DFT results

Formula, Space group, System, Functional, Result
Na2SnO6H6, R-3, -, r²SCAN+rVV10, oxidation limit against Na 3.20 V; reduction limit against Na 1.22 V; capacity for Na of the first step of oxidation 201 mAh/g; capacity for Na of the first step of reduction 134 mAh/g; width of the voltage window against Na 1.98 V
NaYCl4, P2/c, -, r²SCAN0, calculated least direct gap 7.31 eV; density 2.57 g/cm³; energy above competing phases -1 meV/atom
SrHBr, P4/nmm, -, r²SCAN, calculated band gap 4.27 eV
CoCsCl4, I4_1/a, -, r²SCAN+U, energy of formation -1.28 eV per atom
AlMnBeO4, P2_1, -, r²SCAN+U, net moment 0.00 μB per atom
ZrSeS, P3m1, -, r²SCAN+rVV10, volume 24.2 Å³ per atom
PtNiCo2, I-4, -, r²SCAN, largest atomic moment 2.06 μB; magnetisation 1.20 T; size of the spin polarisation at Fermi level 72 %; lead of parallel spins over the best other order 89 meV per magnetic atom
Pd3La2Si5, Ibam, -, r²SCAN, energy of formation -0.87 eV per atom
FeCoO3, Pna2_1, -, r²SCAN, largest atomic moment 3.64 μB; magnetisation 0.00 T; lead of parallel spins over the best other order -291 meV per magnetic atom
OsBe4B, R3m, -, r²SCAN, volume 8.2 Å³ per atom
Se4O8, I-4, -, r²SCAN+D4, calculated band gap 3.80 eV
Os4ReTa5, R-3m, without spin polarization, GGA-PBE, density 18.92 g/cm³; cohesive energy 8.47 eV/atom; states at Fermi level 0.84 per eV per atom
TaTl3S4, I-43m, -, vdW-DF-cx, energy of formation -0.67 eV per atom
CuAgO2, Pmna, -, GGA-PBE, density 6.49 g/cm³; energy above competing phases 25 meV/atom; cohesive energy 3.41 eV/atom; states at Fermi level 0.52 per eV per atom
MnHfP, P-62m, -, r²SCAN, density 10.13 g/cm³; energy above competing phases 39 meV/atom; cohesive energy 5.33 eV/atom; states at Fermi level 0.43 per eV per atom
NaFeO3, R-3, -, r²SCAN+U, calculated least direct gap 1.76 eV
OsGd2O7, P-1, -, r²SCAN, net moment 0.00 μB per atom
Ta2CaO5Cl2, I4/mmm, -, r²SCAN+rVV10, energy of formation -2.92 eV per atom
PdSe2Br6, P-1, -, optB86b-vdW, energy of formation -0.19 eV per atom
Bi4O5Te, C2/m, -, r²SCAN+rVV10, density 9.03 g/cm³; energy above competing phases 40 meV/atom; cohesive energy 3.84 eV/atom
Fe4GaMoO8, Cm, -, r²SCAN+U, density 5.54 g/cm³
SrSe11O23, P1, -, r²SCAN+rVV10, volume 14.6 Å³ per atom
Pt4RhMg5, P4/mmm, without spin polarization, r²SCAN, volume 15.3 Å³ per atom
Cu10Na4S9, P3m1, -, r²SCAN, volume 17.4 Å³ per atom